Calculated properties

Formula & Symmetry & Case & Functional & Remark & Result \\
\hline
Zn$_2$NCl & R3m & free-standing 2D crystal, 2-layer & PBE+D3(BJ) & doubtful & work function 3.7 eV \\
PtPdSe$_4$ & P2$_1$/c & - & DFT (PBEsol) & - & calculated band gap 0.2 eV \\